## Ag5ZnGa6 [C2/m]
r2SCAN meta-GGA results
formation enthalpy: 0.06 eV atom⁻¹

## elpasolite-type K$_{2}$NaGaF$_{6}$ [Fm-3m]
r2SCAN shifted to the HSE06 gap results
threshold energy for direct absorption of 10 per micrometer: 9.45 eV
589 nm absorption coefficient due to k-conserving transitions: 0.00 per μm
ideal solar cell efficiency for a 0.5 μm thick absorber with direct absorption only: 0.0 %

## calcium iridium germanide (Ca$_{2}$Ir$_{3}$Ge) [R-3m]
r2SCAN meta-GGA results
ε$_{2}$ at 3 eV excluding the intraband (Drude) term: 8.4
ε$_{2}$ at 5 eV excluding the intraband (Drude) term: 5.8

## Y₂CoRhB₂N₂ [P4̄m2]
r2SCAN meta-GGA results
mean imaginary dielectric constant ε₂ due to interband transitions at wavelengths of 800 to 2500 nm: 25

## titanium niobium nitride (Ti$_{4}$NbN) [C2/c]
r2SCAN meta-GGA results
Ti 3d projected DOS at the Fermi level (states/eV per Ti atom): 0.73
Nb 4d projected DOS at the Fermi level (states/eV per Nb atom): 0.78
N 2p projected DOS at the Fermi level (states/eV per N atom): 0.058

## SnSbO$_{4}$ [I4$_{1}$md]
HSE06 hybrid DFT results
calculated bandgap: 0.00 eV

## TlCrAsO$_{6}$ [C2]
r2SCAN meta-GGA results
mean atomic volume: 11.1 Å3/atom

## strontium rhodium vanadium oxide (SrRhV$_{2}$O$_{8}$) [P-3m1]
r2SCAN meta-GGA results
σ$_{abs}$/V for a small spherical nanoparticle in water at λ = 400–700 nm: 3.9 μm²/μm³
σ$_{abs}$/V for a small spherical nanoparticle in water at λ = 700–1350 nm: 2.6 μm²/μm³

## zirconium ruthenium germanide (Zr$_{2}$RuGe$_{2}$) [C2/m]
r2SCAN meta-GGA results
color coordinate L*: 76
a* value: 0.00
yellowness (b*): 2
C*$_{ab}$: 2

## Fr3AmSb2O6 [P-3m1]
r2SCAN meta-GGA results
m$_{e}$*: 3.20 m_0

## C$_{8}$H$_{20}$N$_{6}$S$_{2}$ [Cc]
r2SCAN+rVV10 results
m* of holes at 4° from the a-axis: 24 m_0
effective hole mass parallel to b: 40 m_0

## C$_{10}$H$_{12}$F$_{8}$ [P2$_{1}$/c]
r2SCAN+rVV10 results
calculated bandgap: 7.61 eV

## Nd2CuScS5 [Cmc21]
r2SCAN meta-GGA results
mean atoms-in-molecules (AIM) basin volume for Nd: 18.5 Å³
mean atoms-in-molecules (AIM) basin volume for Cu: 12.7 Å³
mean atoms-in-molecules (AIM) basin volume for Sc: 10.1 Å³
mean atoms-in-molecules (AIM) basin volume for S: 24.8 Å³

## Sc-Rh-Au-Zn compound Sc$_{4}$RhAu$_{2}$Zn [R-3m]
r2SCAN meta-GGA results
color coordinate L*: 70
a* value: 7
yellowness (b*): 7
C*$_{ab}$: 10

## MoTe$_{2}$O$_{7}$ [P2$_{1}$/c]
r2SCAN shifted to the HSE06 gap results
long-wavelength index of refraction: 2.14
electronic part of the relative permittivity (ε$_{el}$): 4.57
refractive index n (λ = 589 nm): 2.21
birefringence Δn at long wavelengths: 0.097
Δn(589 nm): 0.112
Abbe no.: 21

## Ni2(O3)(SO4) [Pmn21]
r2SCAN+U results
mean atomic spin moment of nickel including its induced spin density: 2 μ_B